DFT results

Compound & Symmetry & Case & Theory & Remark & Result \\
\hline
Al7BN8 & Cm & Ru on Al's site, an ordered alloy, on the 4b site with 4 N neighbours at a mean 1.90 Å & r2SCAN with HSE06 band edges & less sure for a partly filled d or f shell; the host's gap may be too narrow & transition level above valence band (-1/-2) 4.12 eV; transition level below conduction band (-1/-2) 0.97 eV \\
diamond cubic Si & Fd-3m & Si self-interstitial, total magnetic moment 0 μB for q = +2 and 1 μB for q = +1 & r2SCAN & one charge is never the lowest (negative U); this method missed its lab check & transition level above valence band (+2/+1) 0.41 eV; transition level below conduction band (+2/+1) 0.36 eV \\
wurtzite GaN & P63mc & Sn on Ga's site next to a vacancy of N, in its lowest form at each charge & r2SCAN & not checked against measurements & transition level above valence band (+1/0) 2.04 eV; pressure coefficient of the transition level's height above the valence band (+1/0) -5 meV/GPa; pressure coefficient of the transition level's depth below the conduction band (+1/0) 41 meV/GPa \\
ordered In0.5Al0.5P & P-4m2 & interstitial Mo & HSE06 & a lower state may be missing; less sure for a partly filled d or f shell; this method missed its lab check & transition level above valence band (+2/+1) 0.63 eV; transition level below conduction band (+2/+1) 1.63 eV; transition level above valence band (+1/0) 1.19 eV; transition level below conduction band (+1/0) 1.08 eV \\
beta-Si3N4 & - & B-for-Si substitution next to a Ti-for-Si substitution, most stable configuration of each charge state & HSE06 & not checked against measurements & transition level above valence band (0/-1) 0.78 eV; pressure coefficient of the transition level's height above the valence band (0/-1) -1 meV/GPa; pressure coefficient of the transition level's depth below the conduction band (0/-1) 15 meV/GPa \\
alpha-Al2O3 & - & C-for-Al substitution next to a Si-for-Al substitution, most stable configuration of each charge state & r2SCAN & not checked against measurements & transition level above valence band (+1/0) 3.95 eV; pressure coefficient of the transition level's height above the valence band (+1/0) 6 meV/GPa; pressure coefficient of the transition level's depth below the conduction band (+1/0) 43 meV/GPa \\
m-ZrO2 & - & Ti-for-Zr substitution next to an Y-for-Zr substitution, most stable configuration of each charge state & r2SCAN & the pair may not be bound; not checked against measurements & transition level above valence band (-1/-2) 3.61 eV; pressure coefficient of the transition level's height above the valence band (-1/-2) 21 meV/GPa; pressure coefficient of the transition level's depth below the conduction band (-1/-2) -20 meV/GPa \\
CH3_Se defect in free-standing single-layer 2H-MoSe2 & - & - & HSE06 & the same atoms are lower as another defect; such values missed their lab check & transition level above valence band (+1/0) 1.00 eV; transition level below conduction band (+1/0) 0.98 eV; transition level relative to the vacuum level (+1/0) -4.73 eV; transition level above valence band (0/-1) 1.80 eV; transition level below conduction band (0/-1) 0.18 eV; transition level relative to the vacuum level (0/-1) -3.92 eV \\